Calculated properties

[r2SCAN] ZrSi in Cmcm, Si vacancy (remark: not checked against measurements; a lower path may exist): ΔV_m (b axis) = 16.4 Å³, ν_0 (Vineyard), b-axis hop = 11 THz, absolute value of the imaginary vibrational frequency of the transition state for the hop along b = 3.9 THz
[r2SCAN] CuAl in C2/m, aluminum self-interstitial (Alᵢ), angle between the a and c axes of 125° (remark: not checked against measurements; its lowest form is Al on Cu's site plus Cu interstitial; the path runs obliquely to this direction): ΔV_m along a = -2.8 Å³, attempt frequency for hops along the a axis (Vineyard theory) = 330 THz, modulus of the transition state's imaginary vibrational frequency for the jump along the a axis = 2.8 THz
[r2SCAN] IrSi in Pnma, Si–vacancy pair on the Ir sublattice (remark: not checked against measurements; the perfect crystal would probably distort at 0 K; a lower path may exist; the crystal distorts easily, so it may depend on the cell): migration volume along c = 4.1 Å³, effective attempt frequency from the Vineyard formula, c direction = 5.4 THz, absolute value of the imaginary vibrational frequency at the transition state for the jump along the c axis = 2.2 THz
[r2SCAN] VSi₂ in P6₂22, vanadium vacancy (Vac_V) (remark: not checked against measurements; a lower path may exist; uses lower magnetic states in which it wasn't relaxed): activation volume of migration in the basal plane = 9.3 Å³, Vineyard attempt frequency in the basal plane = 25 THz, unstable-mode frequency (magnitude) at the saddle point for a jump in the ab plane = 3.7 THz
[r2SCAN] Hf2Si in I4/mcm, Si vacancy (remark: not checked against measurements; a lower path may exist): activation volume of migration in the basal plane = 19.9 Å³, Vineyard attempt frequency in the basal plane = 39 THz, unstable-mode frequency (magnitude) at the saddle point for a jump in the ab plane = 1.6 THz
[r2SCAN] Al3Ta in I4/mmm, Al-Ta divacancy, D022 structure (remark: not checked against measurements; a lower path may exist): migration volume along c = 3.5 Å³, effective attempt frequency from the Vineyard formula, c direction = 160 THz, absolute value of the imaginary vibrational frequency at the transition state for the jump along the c axis = 2.1 THz
[r2SCAN] Al3Li in Pm-3m, Li on Al's site paired with one Al vacancy (remark: not checked against measurements): volume of migration = 2.6 Å³, Vineyard attempt frequency = 25 THz, absolute value of the saddle-point imaginary phonon frequency = 3.3 THz
[r2SCAN] Cu₂Al₃ in P3̄m1, copper self-interstitial (Cuᵢ) (remark: not checked against measurements; a lower path may exist): migration volume along c = 2.6 Å³, effective attempt frequency from the Vineyard formula, c direction = 78 THz, absolute value of the imaginary vibrational frequency at the transition state for the jump along the c axis = 1.9 THz
[r2SCAN] Ta₂Si in I4/mcm, Ta–vacancy pair on the Si sublattice (remark: not checked against measurements): migration volume along c = 4.7 Å³, effective attempt frequency from the Vineyard formula, c direction = 53 THz, absolute value of the imaginary vibrational frequency at the transition state for the jump along the c axis = 5.6 THz
[r2SCAN] HfSi2 in Cmcm, interstitial Hf (remark: not checked against measurements; its lowest form is Hf on Si's site plus Si interstitial; a lower path may exist): ΔV_m (b axis) = 15.3 Å³, ν_0 (Vineyard), b-axis hop = 47 THz, absolute value of the imaginary vibrational frequency of the transition state for the hop along b = 2.3 THz
[r2SCAN] Al3V in I4/mmm, Al vacancy, D022 structure (remark: not checked against measurements; uses lower magnetic states in which it wasn't relaxed): activation volume of migration in the basal plane = -0.1 Å³, Vineyard attempt frequency in the basal plane = 11 THz, unstable-mode frequency (magnitude) at the saddle point for a jump in the ab plane = 3.8 THz
[r2SCAN] Al3Zr in I4/mmm, Al-Zr divacancy, D023 structure (remark: not checked against measurements; a lower path may exist): activation volume of migration in the basal plane = 1.8 Å³, Vineyard attempt frequency in the basal plane = 57 THz, unstable-mode frequency (magnitude) at the saddle point for a jump in the ab plane = 3.5 THz
[r2SCAN] Zr2Si in I4/mcm, Zr vacancy (remark: not checked against measurements; uses lower magnetic states in which it wasn't relaxed): activation volume of migration in the basal plane = 2.2 Å³, Vineyard attempt frequency in the basal plane = 12 THz, unstable-mode frequency (magnitude) at the saddle point for a jump in the ab plane = 3.3 THz
[r2SCAN] PdAl in P2₁3, Al–vacancy pair on the Pd sublattice (remark: not checked against measurements): volume of migration = 5.9 Å³, Vineyard attempt frequency = 13 THz, absolute value of the saddle-point imaginary phonon frequency = 2.6 THz
[r2SCAN] Mo₅Si₃ in I4/mcm, silicon vacancy (VSi) (remark: not checked against measurements; a lower path may exist): activation volume of migration in the basal plane = 11.5 Å³, Vineyard attempt frequency in the basal plane = 20 THz, unstable-mode frequency (magnitude) at the saddle point for a jump in the ab plane = 6.5 THz
[r2SCAN] OsSi in Pm3̄m, Si–vacancy pair on the Os sublattice (remark: not checked against measurements; its lowest form is 2 × Os vacancy plus Si interstitial; uses lower magnetic states in which it wasn't relaxed): volume of migration = 3.2 Å³, Vineyard attempt frequency = 31 THz, absolute value of the saddle-point imaginary phonon frequency = 1.7 THz